Simulation summary

At the HSE06 hybrid DFT level, CaHfS3 (R-3) shows a density of 4.436 g/cc, an average nearest-neighbor distance ⟨d_NN⟩ of 2.567 angstrom, a cell length a of 6.630 angstrom, a lattice parameter c of 18.57 angstrom and a mean bond length between the Ca site and its 6 nearest neighbours of 2.837 angstrom.
According to DFT (PBEsol), Ge3Sn4 (P-3m1) has a density of 6.773 g/cc, an average nearest-neighbor distance ⟨d_NN⟩ of 2.852 angstrom, a cell length a of 4.115 angstrom, a lattice parameter c of 11.58 angstrom and a mean bond length between the Ge site and its 8 nearest neighbours of 3.037 angstrom.
At the DFT (PBEsol) level, InSeO3F (P-1, no. 2) shows a density of 5.091 g/cc, an average nearest-neighbor distance ⟨d_NN⟩ of 1.844 angstrom, a cell length a of 4.189 angstrom, a b-axis length of 6.463 angstrom, a lattice parameter c of 6.524 angstrom and a mean bond length between the In site and its 7 nearest neighbours of 2.284 angstrom.
According to HSE06+D3, Rn (P63/mmc, no. 194) has a density of 4.794 g/cc, an average nearest-neighbor distance ⟨d_NN⟩ of 4.773 angstrom, a cell length a of 4.774 angstrom and a lattice parameter c of 7.793 angstrom.
At the r2SCAN meta-GGA level, Fe2Pt5Zn (I4/mmm, no. 139) (antiferromagnetic order between adjacent (100) planes) shows a density of 16.60 g/cc and an average nearest-neighbor distance ⟨d_NN⟩ of 2.656 angstrom.
At the HSE06+D3 level, C9H8BrNS (P-1) (at 0.5 GPa) (remark: doubtful: the cells may differ in a second way, such as a distortion that only some of them made, so their differences needn't come from the stated change) shows a density of 1.872 g/cc and a volume strain ε_V of -8.642 %.
According to DFT (PBEsol), TiVNbN3 (P3m1, no. 156) has a density of 6.851 g/cc, an average nearest-neighbor distance ⟨d_NN⟩ of 2.096 angstrom, a cell length a of 2.974 angstrom, a lattice parameter c of 7.394 angstrom and a mean bond length between the Nb site and its 6 nearest neighbours of 2.177 angstrom.
According to r2SCAN meta-GGA, Ni3Se2 (Cmcm) has a density of 8.068 g/cc, an average nearest-neighbor distance ⟨d_NN⟩ of 2.400 angstrom, a cell length a of 3.428 angstrom, a b-axis length of 11.46 angstrom, a lattice parameter c of 6.999 angstrom and a mean first-shell distance at the Se site of 2.468 angstrom. Measurements on Ni3Se2 (rhombohedral, R32) find a density of 7.287 g/cm³ (X-ray density).